Calculated properties

[LAK on r2SCAN geometries] amorphous InGaZnO4, In atom (bonded to 5 O at 2.07 to 2.24 Å), defect-free, quenched sample 3 (remark: such values missed their lab check, which had only other elements; a learned potential made the glass): ¹¹⁵In nuclear quadrupole coupling constant (C_Q) = 276 MHz